monocation [Ga(C8H4O4)(H2O)4]⁺ in water solution, octahedral, singlet, ligand bound by 2 carboxyl O; ligand, in any protonation state: phthalate
functional: B3LYP-D4/C-PCM with no outer waters
max. harmonic vib. freq.: 3799 cm⁻¹

monocation [Cu(NH2OH)3]⁺ in water solution, trigonal planar, singlet, ligand bound by 3 amine N, protonated at O on N ×3; ligand, in any protonation state: hydroxylamine
functional: B3LYP-D4/C-PCM with no outer waters
max. harmonic vib. freq.: 3768 cm⁻¹

aqueous [Au(NH2OH)(OH)], linear, singlet, ligand bound by 1 amine N, protonated at O on N; ligand, in any protonation state: hydroxylamine
functional: B3LYP-D4/C-PCM with no outer waters
max. harmonic vib. freq.: 3784 cm⁻¹

[Hg(C3H4N2)2(H2O)2]²⁺(aq), roughly seesaw, singlet, ligand bound by 2 ring N, protonated at ring N ×2; ligand, in any protonation state: imidazole
functional: B3LYP-D4/C-PCM with no outer waters
max. harmonic vib. freq.: 3848 cm⁻¹

aqueous [Ti(H2PO4)(H3PO4)(OH)(H2O)3]²⁺, octahedral, singlet, ligand bound by 2 phosphoryl O, protonated at phosphoryl O ×5; ligand, in any protonation state: phosphate
functional: B3LYP-D4/C-PCM with no outer waters
max. harmonic vib. freq.: 3800 cm⁻¹

[Mo(C4H3O6)(OH)(H2O)2] dissolved in water, octahedral, triplet, ligand bound by 1 alcohol O and 2 carboxyl O, protonated at alcohol O; ligand, in any protonation state: L-tartrate
functional: B3LYP-D4/C-PCM with no outer waters
max. harmonic vib. freq.: 3791 cm⁻¹

aqueous [WO(H2PO4)(OH)2(H2O)2], distorted octahedral, doublet, ligand bound by 1 phosphoryl O, protonated at phosphoryl O ×2; ligand, in any protonation state: phosphate
functional: B3LYP-D4/C-PCM with no outer waters
max. harmonic vib. freq.: 3797 cm⁻¹

aqueous [TiF2(OH)2(H2O)2]⁻ ion, distorted O_h, 2S+1 = 2
functional: B3LYP-D4/C-PCM with no outer waters
max. harmonic vib. freq.: 3839 cm⁻¹

monocation [Al(C8H4O4)(H2O)4]⁺ in water solution, octahedral, singlet, ligand bound by 2 carboxyl O; ligand, in any protonation state: phthalate
functional: B3LYP-D4/C-PCM with no outer waters
max. harmonic vib. freq.: 3810 cm⁻¹

aqueous [Pd(C2H8N2)(OH)(H2O)]⁺, square planar, singlet, ligand bound by 2 amine N; ligand, in any protonation state: ethylenediamine
functional: B3LYP-D4/C-PCM with no outer waters
max. harmonic vib. freq.: 3800 cm⁻¹

[ScF2(OH)(H2O)3] dissolved in water, singlet with a distorted octahedral ligand arrangement
functional: B3LYP-D4/C-PCM with no outer waters
max. harmonic vib. freq.: 3836 cm⁻¹

aqueous [Pb(C4H3O6)(H2O)]⁻, distorted seesaw, singlet, ligand bound by 1 alcohol O, 1 alcohol OH and 1 carboxyl O, protonated at coordinated alcohol O; ligand, in any protonation state: L-tartrate
functional: B3LYP-D4/C-PCM with no outer waters
max. harmonic vib. freq.: 3808 cm⁻¹

monocation [Hg(C2H7NO)(OH)]⁺ in water solution, distorted T-shaped, singlet, ligand bound by 1 alcohol OH and 1 amine N, protonated at coordinated alcohol O; ligand, in any protonation state: ethanolamine
functional: B3LYP-D4/C-PCM with no outer waters
max. harmonic vib. freq.: 3792 cm⁻¹

monocation [Au(C3H4N2)2]⁺ in water solution, linear, singlet, ligand bound by 2 ring N, protonated at ring N ×2; ligand, in any protonation state: imidazole
functional: B3LYP-D4/C-PCM with no outer waters
max. harmonic vib. freq.: 3593 cm⁻¹

[Ru(C2H4NO2)2(H2O)2] dissolved in water, octahedral, singlet, ligand bound by 2 amine N and 2 carboxyl O; ligand, in any protonation state: glycinate
functional: B3LYP-D4/C-PCM with no outer waters
max. harmonic vib. freq.: 3819 cm⁻¹

[Sn(C2H3O2)2(OH)2(H2O)2] dissolved in water, octahedral, singlet, ligand bound by 2 carboxyl O; ligand, in any protonation state: acetate
functional: B3LYP-D4/C-PCM with no outer waters
max. harmonic vib. freq.: 3784 cm⁻¹